Calculated properties

[DFT (r2SCAN)] Ti2CN(11-20) surface (R-3m, no. 166), film thickness 7.5 Å: WF = 3.5 eV
[DFT-PBEsol] Sn2Ge3SeTe4(010) surface (Cm, no. 8), film thickness 4.2 Å (remark: doubtful: the k-mesh, or the interpolation on it, may be too coarse): electron affinity χ = 4.0 eV
[DFT-PBE] In2CS(11-20) surface (R3m, no. 160), film thickness 5.8 Å: IP = 4.8 eV
[optB88-vdW] 3C-SiC(110) surface (F-43m, no. 216), slab thickness 4.6 Å, H-passivated (remark: doubtful: it includes the strain energy of another functional's geometry): γ (relative to bulk and molecular H2) = 0.034 J/m^2
[DFT-PBE] GaAl3B2As6 (Cm, no. 8), neutral vacant As site (VAs) (site 2 of 6), 36 atoms per supercell (remark: doubtful): total magnetic moment per cell = 0.225 Bohr magnetons, highest spin magnetic moment among all atomic sites = 0.016 Bohr magnetons
[hybrid DFT (HSE06)] SnPbGeSiO8 (Pmmm, no. 47): calculated band gap = 1.7 eV
[DFT (r2SCAN)] AuCu3-type YIn3 (Pm-3m), (111) surface, 5.4 Å film (remark: doubtful): electronic DOS in a window of about ±0.2 eV centered on the Fermi energy = 0.649 states/eV per atom
[MACE-MPA-0 (machine-learned potential)] Al5Sb4As (I-4, no. 82): E_form = -0.2 eV atom⁻¹
[WC] KPt2Se3 (R-3m, no. 166), neutral vacant Se site (VSe), pure-element reservoirs, 24-atom supercell (remark: doubtful: it includes the strain energy of another functional's geometry): E_form = 2.7 eV
[DFT-PBE] Pd2SiGe (P21, no. 4) (remark: doubtful: the average over energy may be far from the value at the Fermi level itself, and can even change the other way): electronic DOS in a window of about ±0.4 eV centered on the Fermi energy = 0.336 states/eV per atom
[DFT-PBEsol] TaNbP4 (Cm), neutral N interstitial, 36-atom cell: max. displacement of host atoms = 0.194 angstrom
[DFT (r2SCAN)] Al5P2As2Sb(010) surface (Imm2, no. 44), film thickness 8.1 Å: IP = 5.1 eV
[DFT-PBE] Hf2Ta3C5 (C2/m, no. 12), neutral H at an interstitial site (H(i)), pure-element reservoirs, 30-atom supercell: E_form = 1.2 eV
[RPBE] NiAl, (110)-oriented film, ca. 10 Å thick, outermost aluminum exchanged for tin: electronic DOS in a window of about ±0.2 eV centered on the Fermi energy = 0.596 states/eV per atom
[DFT (r2SCAN)] Sn2Pt2Se5S3, sheet (remark: doubtful): IP = 5.8 eV
[DFT (r2SCAN)] B6P5N (Cm, no. 8), substitutional Si on the B site (SiB) (site 4 of 4), site fraction 1/24: a-axis length = 5.408 angstrom, cell length b = 9.377 angstrom, unit-cell edge length c = 5.397 angstrom, mean nearest-neighbor distance dNN of the dopant site = 1.834 angstrom, ΔV_atom/V_atom = 1.846 %